Computed values

tetragonal CoGe2 (space group I4/mcm) was studied in DFT-r2SCAN, where its mean on site force constant (Co) equals 131 N/m and its mean on site force constant (Ge) equals 118 N/m.